DFT results

With MS0, we obtain for Pt4Ta [No. 87] a N(E) within ~0.4 eV of EF of 0.972 states/eV per atom. Calculations on VZr5C6 [No. 164] with DFT (r2SCAN) yield a N(E) within ~0.4 eV of EF of 0.250 states/eV per atom. Calculations on NiAgCu3Al2 [Cm] with DFT (PBEsol) yield a N(E) within ~0.4 eV of EF of 0.312 states/eV per atom and a largest normal-mode wavenumber at the simulation cell's Brillouin-zone center of 324.8 1/cm. Calculations on WTi2C2Si [No. 187] with r2SCAN+D3(BJ)-ATM yield a N(E) within ~0.4 eV of EF of 0.370 states/eV per atom. With DFT (r2SCAN), we obtain for La2RuAg [P21/m] a N(E) within ~0.4 eV of EF of 0.575 states/eV per atom and a largest normal-mode wavenumber at the simulation cell's Brillouin-zone center of 145.4 1/cm. With optB88-vdW, we obtain for Al4Ir5RuMo2 [No. 139] (uniaxial strain ∥ [100]: +1.6%) a N(E) within ~0.4 eV of EF of 0.324 states/eV per atom. Calculations on InPd [No. 221] with hybrid DFT (HSE06) yield a N(E) within ~0.4 eV of EF of 0.314 states/eV per atom. Calculations on Ru6CrTi [No. 123] with hybrid DFT (HSE06) yield a N(E) within ~0.4 eV of EF of 0.792 states/eV per atom and a largest normal-mode wavenumber at the simulation cell's Brillouin-zone center of 230.7 1/cm. With DFT (r2SCAN), we obtain for InZnLuY [No. 119] a N(E) within ~0.4 eV of EF of 0.584 states/eV per atom, a largest normal-mode wavenumber at the simulation cell's Brillouin-zone center of 184.8 1/cm and a formation energy referenced to the Fm-3m phases of Y2ZnIn and Lu2ZnIn of 3.683 meV/atom. With hybrid DFT (HSE06), we obtain for Pd4BaO8 [No. 166] (remark: doubtful: a missing or small moment may come from starting with too little spin, or none) a N(E) within ~0.4 eV of EF of 0.665 states/eV per atom. With hybrid DFT (HSE06), we obtain for L12 CuAu3 a N(E) within ~0.4 eV of EF of 0.237 states/eV per atom. With DFT (r2SCAN), we obtain for Nb6C2ON3 [Cm] (-2.4% biaxial strain in the (001) plane) a N(E) within ~0.4 eV of EF of 0.147 states/eV per atom, a strain energy of 24.37 meV/atom and a ⟨σ∥⟩ (tension positive) of -14.38 GPa.